DFT results

luzonite-type Ga0.75Al0.25As, Mg_i center, chemically ordered alloy by DD-RSH-CAM (remark: the guest may have taken a host atom's site) -> closest magnesium–arsenic distance, charge state 0 2.44 Å